compound, space group, system, method, remark, work function [eV], measured
(100)-oriented Bi2HgSn2 surface, "P4/mbm, No. 127", 12.9-Å-thick slab, HSE06, doubtful, 4.03, -
Rh3ScY2, -, "thin film exposing the (010) face, parent-cubic {110} orientation, thickness of about 14 Å, with replacement of the outermost rhodium by platinum", r2SCAN, -, 3.33, -
(110)-oriented Ni4Rh surface, "I4/m, No. 87", 4.0-Å-thick slab, PBEsol+SOC, -, 4.59, -
(101)-oriented AgPdSn4 surface, "P4/mmm, No. 123", 3.8-Å-thick slab, rev-vdW-DF2, -, 4.37, -
(10-10)-oriented N4Sc2Zr3 surface, "P-3m1, No. 164", 11.1-Å-thick slab, HSE06, -, 3.44, -
(010)-oriented Ti4W surface, "P21/m, No. 11", 9.1-Å-thick slab, PBEsol, -, 4.46, -
(100)-oriented CoFe2Ni3 surface, "Cmmm, No. 65", 5.2-Å-thick slab, PBEsol, -, 4.82, -
Au, Fm-3m, "(10-11) surface, 12.1 Å film", rev-vdW-DF2, doubtful, 5.39, Au (Fm-3m): work function 4.9 eV (value at 0 K)
(001)-oriented CuGeTa surface, "Pnma, No. 62", 3.7-Å-thick slab, r2SCAN, -, 4.18, -
(001)-oriented HfMgSb surface, "P4/nmm, No. 129", 22.0-Å-thick slab, LDA, -, 3.75, -
(11-20)-oriented Al2As5B2Ga surface, "R3m, No. 160", 5.6-Å-thick slab, PBEsol, -, 5.08, -
(110)-oriented HfRuSc4 surface, "P4/mmm, No. 123", 4.5-Å-thick slab, HSE06, -, 3.31, -